Task: estimate the PBEsol on r²SCAN+rVV10 geometries result for Mg-doped rock-salt BaO (2 Mg replacing Ba in 16 formula units) (one quasirandom supercell, relaxed to zero stress, Cm, pseudocubic axes chosen so that a ≤ b ≤ c) (remark: not checked against measurements).
Answer: average Born effective charge of Mg along the a axis 1.88 e, average Born effective charge of Mg along the b axis 1.88 e, mean Z*cc(Mg) 1.90 e, average Born effective charge of Ba along the a axis 2.70 e, average Born effective charge of Ba along the b axis 2.70 e and mean Z*cc(Ba) 2.69 e